ordered TiSi0.5Ge0.5 in Pmmm, No. 47, strained +4.5% in shear between [010] and [001] by PET-MAD-S 1.6 (machine-learned potential) -> energy relative to the unstrained cell 0.314 meV/atom, shear stress 0.028 GPa
ordered Sn0.5Si0.5O2 in Cmmm, No. 65, +1.6% (001) biaxial strain by r²SCAN+D3(BJ) -> energy relative to the unstrained cell 6.429 meV/atom, mean in-plane stress, positive in tension 6.988 GPa
zirconium germanate (ZrGeO4) in I-4m2, No. 119, +3% (110) biaxial strain by DFT-PBE -> energy relative to the unstrained cell 14.19 meV/atom, mean in-plane stress, positive in tension 5.761 GPa
Hf3CeSi4 in Pm, No. 6, uniaxially strained by -0.5% along [100] by DFT-r2SCAN -> energy relative to the unstrained cell 0.348 meV/atom, uniaxial stress, positive in tension -1.118 GPa
WSSe in P-3m1, No. 164, uniaxially strained by +1.5% along [11-20] by CHGNet 0.3.0+D3(BJ) (machine-learned potential) -> energy relative to the unstrained cell 1.287 meV/atom, uniaxial stress, positive in tension 1.486 GPa
GaAl7P8 in Pm, +2% uniaxial strain along [010], other dimensions held by PET-MAD-S 1.6 (machine-learned potential) -> energy relative to the unstrained cell 3.796 meV/atom, uniaxial stress, positive in tension 2.902 GPa
GaBAsP in R3m, No. 160, uniaxially strained by -0.75% along [1-100] by rev-vdW-DF2 -> energy relative to the unstrained cell 0.532 meV/atom, uniaxial stress, positive in tension -1.326 GPa
iron carbide (Fe3C) in Pnma, No. 62, +0.75% (100) biaxial strain by MACE-MPA-0 (machine-learned potential) -> energy relative to the unstrained cell 1.201 meV/atom, mean in-plane stress, positive in tension 2.724 GPa
ordered In0.75Ga0.25N in P63mc, No. 186, -1% (10-10) biaxial strain by MACE-MPA-0 (machine-learned potential) -> energy relative to the unstrained cell 2.081 meV/atom, mean in-plane stress, positive in tension -2.245 GPa
ordered W0.5Mo0.5S1.5Se0.5 in P3m1, No. 156, biaxially strained by +2% in the (0001) plane, cell otherwise fixed by PET-MAD-S 1.6+D3(BJ) (machine-learned potential) -> energy relative to the unstrained cell 12.85 meV/atom, mean in-plane stress, positive in tension 5.355 GPa
hafnium indium carbide MAX phase in P63/mmc, No. 194, uniaxially strained by +2.4% along [1-100] by SevenNet-0 (machine-learned potential) -> energy relative to the unstrained cell 4.433 meV/atom, uniaxial stress, positive in tension 3.304 GPa
ordered Sc0.625In0.375N in Pmm2, No. 25, +2.4% uniaxial deformation along [010], cell otherwise fixed by DFT-PBE -> energy relative to the unstrained cell 5.638 meV/atom, uniaxial stress, positive in tension 6.195 GPa
ordered Na2S0.5Se0.5 in P4/mmm, No. 123, +1% (001) biaxial strain by DFT-PBEsol -> energy relative to the unstrained cell 0.392 meV/atom, mean in-plane stress, positive in tension 0.562 GPa
HfSn2SiO8 in Pmmm, -1% biaxial strain in the (001) plane by SevenNet-0 (machine-learned potential) -> energy relative to the unstrained cell 4.141 meV/atom, mean in-plane stress, positive in tension -5.894 GPa
Cu4Cl3Br in P3m1, +2.4% uniaxial strain along [1-100] by GFN1-xTB (tight binding) -> energy relative to the unstrained cell 1.406 meV/atom, uniaxial stress, positive in tension 0.882 GPa
ordered GaP0.4As0.4Sb0.2 in R3m, No. 160, -2.4% (10-10) biaxial strain by DFT-PBE -> energy relative to the unstrained cell 11.57 meV/atom, mean in-plane stress, positive in tension -3.337 GPa